First-principles data

When half-Heusler LiGaSi is calculated with r²SCAN (remark: signs depend on the cell's orientation), the d<sub>14</sub> is 2.0 pC/N.
We ran r2SCAN + SOC on p-type conduction in tetragonal Ta<sub>3</sub>B<sub>2</sub> [No. 127] (remark: The undoped crystal's own electrons and holes change the coefficient by 10 μV/K or more up to 10²¹ per cm³ at 300 K, up to 10²¹ at 600 K and up to 10²¹ at 900 K, and the second set's often at heavier doping and lower temperature too. Those values hang on the overlap, and on giving electrons and holes the same relaxation time. r2SCAN can close a real gap) and found that its 300 K Seebeck coefficient when doped to 1e+18 carriers per cubic centimeter is 5 uV/K, its 300 K Seebeck coefficient when doped to 1e+19 carriers per cubic centimeter is 5 uV/K, its 300 K Seebeck coefficient when doped to 1e+20 carriers per cubic centimeter is 5 uV/K and its 300 K Seebeck coefficient when doped to 1e+21 carriers per cubic centimeter is 4 uV/K.
When monoclinic strontium cobalt tungstate (at T = 600 K) is calculated with r2SCAN+U, the frequency at 50% cumulative lattice thermal conductivity is 60 1/cm and the frequency at 90% cumulative lattice thermal conductivity is 366 1/cm.
When pyrite-type manganese disulfide is calculated with r2SCAN and PBEsol+U, the electronic dielectric constant is 8.11, the lattice contribution to the static dielectric constant is 5.48, the refractive index n is 2.85, the birefringence Δn is 0.000, the optical reflectivity at photon energies below E<sub>g</sub> is 0.231 and the high-frequency polarizability α<sub>∞</sub> is 9.33 Å³ per formula unit. Experimentally, MnS2 (Pa-3) has an electronic permittivity of 6.139 (hauerite, pyrite type, infrared spectrum) and a refractive index of 2.69 (hauerite, at 671 nm).